Simulation summary

H6SeSBr2 (space group R3m) | RPA@r2SCAN | mixing energy relative to H3SBr and H3SeBr in the R3m structure: 3.257 meV per atom